| Formula | Space group | System | Functional | Remark | Result |
|---|---|---|---|---|---|
| Zr(CH2)(CH3) on the Al-terminated (110) surface of D0₂₃ ZrAl3 | - | - | rev-vdW-DF2 | - | shortest Zr-Al distance (adsorbate Zr, surface Al) 2.64 angstrom; shortest zirconium-zirconium bond from adsorbate to surface 3.60 angstrom; shortest C-Al distance (adsorbate C, surface Al) 2.10 angstrom; longest intra-adsorbate Zr-C bond length 2.33 angstrom; Zr–H bond length in the adsorbate 2.28 angstrom; longest intra-adsorbate C-H bond length 1.12 angstrom |
| reactant complex of the gas-phase abstraction Ru(chd)(CO)3 + Br → Ru(cyclo[CH2CHCHCHCHCH])(CO)3 + HBr | - | doublet; chd: 1,3-cyclohexadiene | PW6B95-D3(BJ)//ωB97X-D3(BJ) (ωB97X-V for some structures) | not checked against measurements | enthalpy change from the free reactants at 298 K -94.8 kJ mol⁻¹ |
| HfSiO4 | I41/amd | B on Si's site next to a vacancy of O, charge +2, spin 1/2, about Cs symmetry, nucleus: Si with 4 O at 1.62 to 1.63 Å, 3.34 Å from the atom with the most spin, mean of 2 alike | r²SCAN on HSE06 geometries | - | Voronoi spin population of the atom -0.002 electrons |
| 4H-SiC | - | Mg_{Si}-F_{i} pair, Si(h) site, total magnetization 0 μ_B (q = -1) and 1 μ_B (q = -2), metastable structure at q = -1 | HSE | a lower electronic state was found; one charge is never the lowest (negative U); one vibration describes it poorly; from an extrapolated curve; such values missed their lab check | Huang–Rhys factor in charge state -2, starting from the geometry of charge state -1 130 |
| Ta2N | P-31m, trigonal | Pt diffusion by exchange with a vacancy, substitutional on the Ta site, paired with V_Ta | r²SCAN | - | net atomic charge of Pt from Bader analysis, lowest-energy state -1.24 e; local magnetic moment on Pt in the most stable configuration 0 μ_B; ground-state relaxation volume -2.3 Å³; shortest Pt-Ta distance in the lowest-energy state 2.47 angstrom; shortest Pt-N distance in the lowest-energy state 2.90 angstrom |
| rutile TiO2 | P42/mnm | Rh on Ti's site, net spin 3 μB at charge +2 and 2 μB at charge +1 | r²SCAN | depends on the cell's size; such energies were too low in their lab check | vertical emission energy for recombination of a conduction band electron with the defect in charge state +2 1.52 eV |
| interstitial C near the interface of amorphous HfO2 on amorphous InGaZn4O7 | - | 4.3 Å into the amorphous HfO2 from interface 1, bonded to 3 O at charge +4, bonded to 1 Hf + 2 O at charge +2 | TASK | one site in one model; shallow levels aren't counted; includes a wider rearrangement of the stack | stable charge state q for any EF in the a-InGaZn4O7 gap 4 e |
| β-Si3N4(0001) (NH2: 6.0 nm⁻², NH: 6.0 nm⁻²) | - | band of the bend of NH bonded to two Si (the lower in wavenumber of 2 such; 2 modes per cell) at the reacting site before the step N-H* + MoF6 → N-MoF5* + HF, 1.5 nm² surface cell | r²SCAN+rVV10 | other bonds also changed, which the equation doesn't show | contrib. of named motion to band 69 % |